First-principles data

## SnGeS2Se2 (P2/m)
PBE+D3(BJ) results
shear modulus (Hill average): 23.03 GPa
Young's modulus (Hill average): 57.64 GPa
Poisson's ratio (Hill average): 0.252

## Co3Re (Imm2)
PET-OMat-S (machine-learned potential) results
shear modulus (Hill average): 111.4 GPa
Young's modulus (Hill average): 289.2 GPa
highest zone-centre vibration of the computed cell: 274.2 cm⁻¹
Poisson's ratio (Hill average): 0.298
longitudinal speed of sound in a polycrystal: 5.477 km/s
transverse speed of sound in a polycrystal: 2.938 km/s

## Ge2 Hf1 Si2 Ti1 (F222, orthorhombic)
PET-OMat-S (machine-learned potential) results
shear modulus (Hill average): 84.43 GPa
Young's modulus (Hill average): 205.7 GPa

## Co1 Fe1 Pt2 (Pmmm, orthorhombic)
PET-OMat-S (machine-learned potential) results
shear modulus (Hill average): 130.8 GPa
Young's modulus (Hill average): 235.9 GPa
Poisson's ratio (Hill average): -0.098
longitudinal speed of sound in a polycrystal: 3.875 km/s
transverse speed of sound in a polycrystal: 2.859 km/s
elastic Debye temperature: 388.8 K